K$_3$Cl$_2$Br (space group #164) by HSE06 → density 2.208 g/cc, mean nearest-neighbour (NN) spacing 3.210 Å, lattice parameter along the a axis 4.562 Å, c-axis length 11.19 Å, mean bond length between the K site and its 6 nearest neighbours 3.227 Å
ordered GeS$_{0.5}$Te$_{1.5}$ (space group #8) by HSE06+D3(BJ) → calculated band-gap energy 0.30 eV
ordered In$_{0.5}$Ga$_{0.5}$P$_{0.25}$As$_{0.75}$ (space group #25) by r2SCAN → lattice parameter along the a axis 4.107 Å, lattice constant b 4.120 Å, c-axis length 11.74 Å, density 5.220 g/cc, mean nearest-neighbour (NN) spacing 2.487 Å
hafnium titanium molybdenum nitride (HfTi$_2$MoN$_4$) (space group #156) by LDA → ΔH$_f$ -1.70 eV atom⁻¹
MnP-type VS by PBEsol → distance from S to its farthest first-shell neighbor 2.469 Å
lutetium rhodium platinum boride (LuRh$_2$PtB) (space group #123) by HSE06 → ΔH$_f$ -1.07 eV atom⁻¹
yttrium indium copper oxide (YIn$_3$Cu$_4$O$_8$) (space group #166) by PBEsol → calculated band-gap energy 0.88 eV
Mg2Cd5Se2Te5 (space group R3m) by r2SCAN → lattice parameter along the a axis 4.528 Å, c-axis length 77.50 Å, density 5.093 g/cc, mean nearest-neighbour (NN) spacing 2.744 Å
tin cadmium zinc oxide (Sn$_3$CdZn$_2$O$_6$) (space group #156) by HSE06 → calculated band-gap energy 0.00 eV
scandium hafnium indium carbide (Sc$_2$HfInC) (space group #123) by MACE-MPA-0 (machine-learned potential) → isotropic shear modulus μ (Hill approximation) 85.12 GPa, aggregate Young's modulus Y (VRH) 204.1 GPa, elastic stiffness constant C$_{11}$ 191.6 GPa, elastic stiffness constant C$_{12}$ 58.73 GPa, elastic stiffness constant C$_{13}$ 66.27 GPa, elastic stiffness constant C$_{33}$ 262.3 GPa
NSe$_2$O (space group #2) by HSE06+D3(BJ) → calculated band-gap energy 1.67 eV
B2 AuMg (space group #221), (001) biaxial strain, ε = +1.5% by SOGGA (remark: without LO-TO splitting) → ω$_{max}$(Γ) 213 cm⁻¹
TiNbMg intermetallic (space group #44) by HISS → density of states N(E) averaged over approximately E$_F$ ± 0.2 eV 0.462 states/eV per atom, ⟨v$_F$⟩ 4.437 10⁵ m/s
smithsonite (ZnCO$_3$) by DD-RSH-CAM → calculated band-gap energy 8.37 eV
Zn5S2SeTe2 (space group R3m), +1.5% uniaxial strain along [1-100] by r2SCAN → average volume per atom 23.9 Å3/atom
strontium zinc antimonide (SrZnSb) (space group #12) by LDA → calculated band-gap energy 0.30 eV